Computed values

Compound & Space group & System & Theory & Remark & Result \\
\hline
Sc-Cd compound ScCd$_7$ & Cmcm & DFT-r2SCAN optimised structure, a$_0$ < c$_0$ < b$_0$ & r2SCAN+SOC + Boltzmann transport with a constant mean free path & the same calculation in r2SCAN missed its lab check; the mean Hall coefficient's sign depends on the scattering that is assumed & ordinary weak-field Hall coefficient at 295 K (negative if electron-like) (field along a) 0.709 ×10⁻¹⁰ m³/C; ordinary weak-field Hall coefficient at 295 K (negative if electron-like) (field along b) -0.600 ×10⁻¹⁰ m³/C; ordinary weak-field Hall coefficient at 295 K (negative if electron-like) (field along c) 0.996 ×10⁻¹⁰ m³/C; ordinary weak-field Hall coefficient at 295 K (negative if electron-like) (averaged over directions) 0.368 ×10⁻¹⁰ m³/C \\
gaseous AlCl2(OH2) & - & name: aquadichloroaluminium & ωB97X-D3(BJ) & - & Hirshfeld charge on the Al atom 0.28 e; Hirshfeld charge on each Cl atom -0.27 e; Hirshfeld charge on the aqua ligand 0.26 e; Hirshfeld spin population on the Al atom 0.79; Hirshfeld spin population on each Cl atom 0.08; Hirshfeld spin population on the aqua ligand 0.04 \\
a 5-atom Au cluster on Cu(111) & - & unreacted with the surface & GGA-PBEsol & the same calculation in r2SCAN+rVV10 missed its lab check; a larger cell may hold a lower, longer shape & energy of the heaped or upright form less the flat-lying form 0.51 eV \\
(0001) surface of β-Si$_3$N$_4$ with 6.0 OH and 6.0 NH groups per square nanometre & - & pyridine adsorbed, 1.50 nm² supercell, gas pressure 10 Pa & transition-state theory on optB88-vdW//r2SCAN+rVV10 & not checked against measurements; the slab has a lower form & log10 of the equilibrium fractional coverage by the intact molecule, ignoring reactions (250 °C) -4.3 \\
a parallel bilayer of InSe in AbbA BccB stacking & - & at +1% biaxial strain, sites lettered from the bottom, anions in capitals & HSE06 on r2SCAN+rVV10 geometries & not checked against measurements & theoretical band gap 1.68 eV \\
pristine RuAl (110) facet & - & S atom (bonded to 2 C, and to Ru and Al of the surface) of intact adsorbed thiophene, surface concentration Γ = 1.00 nm⁻² & r2SCAN on r2SCAN+rVV10 geometries & at best metastable, as a reacted form is lower & Bader charge of S (ground state) -0.18 e; Bader charge of S (with the core hole, counting its charge) -0.26 e; adsorbate's gain of Bader electrons with the core hole (which overstates the charge transfer) 0.89 \\
Si & Fd$\bar{3}$m & ordered alloy formed by replacing 1 out of every 2 Si atoms with Ge, SiGe (F$\bar{4}$3m), uncharged cell, pure shear stress on (111) along [11$\bar{2}$], other stresses zero & r²SCAN & - & strain energy (at 1.4% shear strain) 0.7 meV/atom; strain energy (at 3.5% shear strain) 4.4 meV/atom; strain energy (at 7% shear strain) 17.0 meV/atom; strain energy (at 10.5% shear strain) 36.8 meV/atom; strain energy (at 14% shear strain) 62.6 meV/atom; strain energy (at 17.5% shear strain) 93.1 meV/atom \\
trisilylamine adsorbed on Si0.5Ge0.5(100)-(2×1), with one H on each dimer atom & - & associative (non-dissociative) adsorption at 0.82 nm⁻² & rev-vdW-DF2//r2SCAN+rVV10 & not checked against measurements; one random arrangement of the alloy & adsorption energy (negative if bound) -0.44 eV \\
quartz (O$_2$Si) & P3$_2$21 & Ga–C complex ($\mathrm{Ga_{Si}}$–$\mathrm{C_{O}}$), charge 0, spin 1/2, about C1 symmetry, nucleus: Si with 3 O at 1.61 to 1.62 Å and 1 C at 1.83 Å, 1.83 Å from the atom with the most spin & DD-PBE0 on HSE06 geometries & - & net spin on the atom (in its Voronoi cell) 0.028 electrons \\
manganese segregated at the Cu(111)∥W(110) coincidence interface & - & substituting on the most compressed Cu site, one solute atom per 1.11 nm², matched at 10:8 surface cells, rotated by 5.3°, W strained by -0.3% and -2.3% & r²SCAN & not checked against measurements; an idealized interface, with no sites tried inside the W & segregation energy from a substitutional site in bulk Cu (negative if bound) 0.01 eV \\
amorphous InGaZnO$_4$ generated with a cooling rate of 270 K/ps & - & O atom (bonded to 1 Ga and 2 Zn at 1.85 to 1.97 Å), pristine, quenched model 1 & HSE06 on r2SCAN geometries & such values missed their lab check; a learned potential made the glass; the sign means little, as η is near 1 & quadrupole coupling C_Q of ¹⁷O 5.49 MHz \\
an isolated pair of neutral Mg and Cl atoms & - & lowest electronic state found, relative to the separate atoms & scalar-relativistic Hartree-Fock & not checked against measurements & interaction energy (0.4 Å apart) 1001.9 eV; interaction energy (0.45 Å apart) 760.8 eV; interaction energy (0.5 Å apart) 562.1 eV; interaction energy (0.6 Å apart) 317.4 eV; interaction energy (0.7 Å apart) 191.4 eV; interaction energy (0.8 Å apart) 122.8 eV \\
8-formula-unit CaTiO$_3$ perovskite supercell with 3 La substituted for Ca and 3 Al for Ti & - & one quasirandom arrangement, vanishing stress tensor, sp. gr. P1 & r2SCAN+rVV10 & not checked against measurements & mean bond length of Al 1.908 Å; shortest bond of Al 1.881 Å; effective coordination number of Al 6; largest displacement of Al from its ideal site 0.05 Å; largest displacement of O from its ideal site 0.50 Å \\
pair of neutral C and Ar atoms in vacuum & - & lowest electronic state found, relative to the separated-atom limit & scalar-relativistic MP2 & not checked against measurements & interaction energy (2.4 Å apart) 0.091 eV \\
Si/Sn co-substituted Pca2₁ HfO$_2$ (Si on 3.12% of cation sites, Sn on 3.12% of cation sites) & - & relaxed lattice parameters and positions (zero stress), one Hf$_{30}$SiSnO$_{64}$ SQS, no configurational averaging & HSE & not checked against measurements & Hill bulk modulus 177 GPa; Hill shear modulus 99 GPa \\
H-terminated 4H-SiC(0001) (one H per surface Si) & - & O atom (in OH; bonded to H, and to Si of the surface; accepting an H bond from O) of reacted O2 (split into 2 × OH (with H from the slab, on Si)), surface concentration Γ = 1.02 nm⁻² & PBEsol ΔSCF on r2SCAN+rVV10 geometries & other products may be lower & core-level O 1s binding energy (from the vacuum level of the adsorbate-free surface, calibrated to one measured line) 537.59 eV \\
H$_2$* + O* → OH* + H* step on the Si-terminated (112) facet of tetragonal MoSi$_2$ & - & - & rev-vdW-DF2 & not checked against measurements & reaction energy (each species adsorbed separately) -0.91 eV \\
hydroxylated wurtzite ZnO(0001), with 5.6 bridging OH per nm² & - & Sn atom (in C6H18N3Sn; bonded to 3 N, and to 2 O of the surface) of the adsorbed product of the step O-H* + Sn(NMe2)4 → O-Sn(NMe2)3* + HNMe2, coverage 0.92 per nm² & r2SCAN on r2SCAN+rVV10 geometries & the slab has an unscreened polarization field; the product may have lower forms & Bader charge of Sn (ground state) 2.27 e; Bader charge of Sn (with the core hole, counting its charge) 2.49 e; adsorbate's gain of Bader electrons with the core hole (which overstates the charge transfer) 0.35 \\
gaseous PI & - & name: phosphorus monoiodide & ωB97X-D3(BJ) & - & Hirshfeld charge on the P atom 0.01 e; Hirshfeld charge on the I atom -0.01 e; Hirshfeld spin population on the P atom 1.69; Hirshfeld spin population on the I atom 0.31 \\
lead zirconium titanium oxide (Pb$_2$ZrTiO$_6$) & R3m & F interstitial defect ($\mathrm{F_{i}}$) & r²SCAN & - & distance from the F atom to its nearest neighbour, Ti (charge -1) 2.19 Å \\
gaseous InCl2(OSiH3) & - & name: dichloro(siloxo)indium & binary-encounter-Bethe (BEB) theory on Hartree-Fock orbitals with an ωB97M-V threshold & not checked against measurements & total electron-impact ionization cross section at 100 eV 14.3 Å²; total electron-impact ionization cross section at 200 eV 11.5 Å²; total electron-impact ionization cross section at 500 eV 6.90 Å²; total electron-impact ionization cross section at 1000 eV 4.23 Å² \\
amorphous phase of In-Ga-Zn-O with 2:1:1 cation stoichiometry & - & Ga atom (with a share of the trapped electrons; neighbours O at 1.82, 1.94 and 2.02 Å; nearest metal Zn at 2.34 Å; 2.41 Å from the defect) at interstitial H (charge -1; as a hydroxyl; nearest metals Ga at 2.4 Å, In at 2.7 Å, In at 2.7 Å, In at 2.8 Å and In at 2.8 Å) & HSE06 ΔSCF on r2SCAN geometries & not checked against measurements; a learned potential made the glass; metals trap two of the electrons, and in HSE06 such forms are almost never as stable as charge +1; without the cell's charged background, about 0.2 eV higher per unit of positive charge & core-level Ga 2p binding-energy shift (relative to its element's mean in the defect-free film) -0.62 eV \\
aqueous cleavage of the Si-N bond of Si(OH)-NH at a corner of the cage Si4(NH)6, whose other corners bear H (a cluster model of silicon nitride) by water & - & in neat water with 3 additional explicit waters, direct route without adduct formation & ωB97M-V/C-PCM//B3LYP-D4 & this method missed its lab check & Gibbs energy of the reactant complex relative to the separated reactants (25 °C) 8.8 kJ/mol; Gibbs energy of the transition state relative to the separated reactants (Si-O forms and Si-N breaks, 25 °C) 65.4 kJ/mol; Gibbs energy of the product complex relative to the separated reactants (25 °C) -80.6 kJ/mol \\
protonolysis channel of the gas-phase Zn(C₂H₅)₂ + (CH₃)₂NNH₂ reaction leading to Zn(CH₃N(CH₃)NH)(C₂H₅) + C₂H₆ & - & - & ωB97X-D3(BJ) & - & activation entropy at 298 K and 1 bar (from separated reactants, singlet path) -174.5 J/(mol K); zero-point contribution to the activation enthalpy (from separated reactants, singlet path) -10.8 kJ/mol \\